Computed values

compound & symmetry & case & functional & remark & result \\
\hline
InTeSe$_{3}$ & P2$_{1}$/m, no. 11 & hole-type charge carriers & r2SCAN+SOC & The undoped crystal's own electrons and holes change the coefficient by 10 μV/K or more up to 10²¹ per cm³ at 300 K, up to 10²¹ at 600 K and up to 10²¹ at 900 K, and the second set's often at heavier doping and lower temperature too. Those values hang on the overlap, and on giving electrons and holes the same relaxation time. r2SCAN can close a real gap. HSE06 gives these bands no gap & thermoelectric power (TEP) at 900 K with doping of 1e+18 per cubic centimetre 18 uV/K; thermoelectric power (TEP) at 900 K with doping of 1e+19 per cubic centimetre 19 uV/K; thermoelectric power (TEP) at 900 K with doping of 1e+20 per cubic centimetre 22 uV/K; thermoelectric power (TEP) at 900 K with doping of 1e+21 per cubic centimetre 41 uV/K \\
ordered In$_{2}$Se$_{0.5}$S$_{2.5}$ & Pmmn, no. 59 & - & r2SCAN+rVV10 & - & cell volume per atom 24.3 Å^3/atom \\
BaMg2F6 & P4/mmm & - & r2SCAN & - & rms thermal displacement of Ba atoms parallel to c at 298 K 0.092 Å; Ba RMS displacement ⊥ c at 298 K 0.079 Å; rms thermal displacement of Mg atoms parallel to c at 298 K 0.098 Å; Mg RMS displacement ⊥ c at 298 K 0.083 Å; rms thermal displacement of F atoms parallel to c at 298 K 0.113 Å; F RMS displacement ⊥ c at 298 K 0.110 Å \\
Zn2Sc2O5 & R3m & - & HSE06 & - & clamped-ion dielectric permittivity ε(∞) 3.76; index of refraction (n) 1.94; birefringence δ 0.044; sub-gap reflectivity R 0.102; α$_{el}$ 12.6 Å³ per formula unit \\
SnGeTe$_{2}$ & Pnma, no. 62 & - & r2SCAN+rVV10 and r2SCAN & - & frequency ω of the strongest infrared-active mode 116 cm^-1; band strength A of the most intense IR absorption 205 km/mol; total integrated IR intensity 749 km/mol; highest LO frequency of the IR-active modes 183 cm^-1 \\
Ga4As3P & P-43m & - & r2SCAN & - & mean coefficient of linear thermal expansion at 1000 K 7.0 ppm/K; mean coefficient of linear thermal expansion at 1300 K 7.1 ppm/K \\
CdZnSeS & P3m1, no. 156 & - & r2SCAN & signs depend on the cell's orientation & e$_{15}$ component of the piezoelectric stress tensor 0.14 C/m2; e$_{22}$ component of the piezoelectric stress tensor 0.16 C/m2; e$_{31}$ component of the piezoelectric stress tensor 0.17 C/m2; e$_{33}$ component of the piezoelectric stress tensor -0.24 C/m2 \\
SbAs2P & Pm & at 600 K & r2SCAN+rVV10 & - & frequency below which phonons contribute 50% of κ$_{L}$ in 100 nm grains 65 cm^-1; frequency below which phonons contribute 90% of κ$_{L}$ in 100 nm grains 100 cm^-1 \\